{"formula": "hexagonal IrAl3", "sg": "P63/mmc", "case": "arsenic substituting for iridium, As doping level: 25%", "xc": "DFT-r2SCAN", "average distance from the dopant site to its 11 nearest neighbors [angstrom]": 3.270, "lattice volume change on a per-atom basis [%]": 8.966}
{"formula": "hexagonal ScZrIn", "sg": "P63/mmc", "case": "tin substituting for indium, substitution level 1/12", "xc": "DFT-r2SCAN", "remark": "doubtful: the cells may differ in a second way, such as a distortion that only some of them made, so their differences needn't come from the stated change", "average distance from the dopant site to its 11 nearest neighbors [angstrom]": 3.121}